Simulation summary

Formula & Symmetry & Case & Theory & Result \\
\hline
spinel Mg2VO4 & - & palladium incorporated on the magnesium sublattice, substitution level 1/16 & LDA & density of states N(E) averaged over approximately E_F ± 0.4 eV 0.348 states/eV per atom; spin polarisation of the electronic states near the Fermi level 91.46 %; total magnetization of the cell 6 Bohr magnetons; largest local magnetic moment (spin contribution) 1.110 Bohr magnetons \\
Ta4Ir & I4/m, No. 87 & - & PBEsol & atomic volume 16.8 Å3/atom \\
Sn2Te3 & R-3m & neutral H interstitial, 35-atom cell & r2SCAN+rVV10 & max. displacement of host atoms 0.205 Å \\
BaCaZn2Sn2 & P-3m1 & - & r2SCAN+SOC & density of states N(E) averaged over approximately E_F ± 0.4 eV 0.201 states/eV per atom \\
YAlGe & I4/mmm, No. 139 & hafnium incorporated on the yttrium sublattice, substitution level 1/10 & r2SCAN & density of states N(E) averaged over approximately E_F ± 0.4 eV 0.389 states/eV per atom \\
Y2NiZn & Fm-3m & - & vdW-DF2 & Voigt-Reuss-Hill Poisson ratio ν_VRH 0.304 \\
TiGaAl & I41/amd & - & r2SCAN & unit cell dimension a 3.937 Å; lattice parameter c 24.11 Å \\
LaSeO3F(001) slab & P2_1/m, No. 11 & film thickness 20.1 Å & PBEsol & specific surface energy 0.55 J/m2 \\
double perovskite lanthanum zinc titanate(010) slab & - & film thickness 8.4 Å & r2SCAN+rVV10 & specific surface energy 1.39 J/m2 \\
LaRh3Ga2 & P6/mmm, No. 191 & mercury incorporated on the gallium sublattice, 8.33% Hg substitution & WC & density of states N(E) averaged over approximately E_F ± 0.4 eV 0.524 states/eV per atom \\
VPd12 & Im-3, No. 204 & - & PET-OMAD-S (machine-learned potential) & Voigt–Reuss–Hill shear modulus 52.55 GPa; E_Hill 143.4 GPa; elastic stiffness coefficient c11 265.2 GPa; elastic stiffness coefficient c12 130.7 GPa; elastic stiffness coefficient c44 44.54 GPa; Voigt-Reuss-Hill Poisson ratio ν_VRH 0.364 \\
Sc2Pt4Zn3 & C2/m, No. 12 & - & PET-OMat-S (machine-learned potential) & bulk modulus B 142 GPa \\